Computed values

Calculations on RbKO [F-43m] with DFT (r2SCAN) yield a magnetization M of 0.00 μ_B/atom.
With r2SCANh, we obtain for Li$_{3}$Pr$_{4}$InMo$_{8}$O$_{32}$ [C2] (remark: 4f moments left out) a magnetization M of 0.00 μ_B/atom.
Calculations on Mg$_{6}$CdO$_{7}$ (magnesium cadmium oxide) [R$\bar{3}$m] with DFT (r2SCAN) yield a magnetization M of 0.00 μ_B/atom.
With r2SCAN+U, we obtain for BaMn(PO$_{4}$)$_{2}$ [C2/m] a magnetization M of 0.00 μ_B/atom.
Calculations on V3Si [P42/n] with DFT (PBEsol) yield a magnetization M of 0.00 μ_B/atom.
With r2SCAN+rVV10, we obtain for SrCaS$_{2}$ (strontium calcium sulfide) [R$\bar{3}$m] a magnetization M of 0.00 μ_B/atom.
With r2SCAN+rVV10, we obtain for Sr$_{2}$Ta$_{2}$O$_{7}$ (strontium tantalum oxide) [Cmcm] a magnetization M of 0.00 μ_B/atom.
Calculations on TbCo2As2 [I4/mmm] with DFT (r2SCAN) (remark: 4f moments left out; the magnetic order is undecided) yield a magnetization M of 0.35 μ_B/atom.
With hybrid DFT (HSE06), we obtain for CdFe$_{15}$TiGe$_{7}$O$_{32}$ [Cm] (remark: the magnetic order is undecided) a magnetization M of 0.07 μ_B/atom.
Calculations on Sr$_{23}$Si$_{8}$XeO$_{40}$ [P4] with DFT (r2SCAN) yield a magnetization M of 0.00 μ_B/atom.
Calculations on K$_{3}$Na$_{9}$BiNb$_{3}$O$_{16}$ [R3m] with DFT (r2SCAN) yield a magnetization M of 0.00 μ_B/atom.
Calculations on Tl$_{3}$GaTe$_{4}$ (thallium gallium telluride) [I$\bar{4}$2m] with r2SCAN+rVV10 yield a magnetization M of 0.00 μ_B/atom.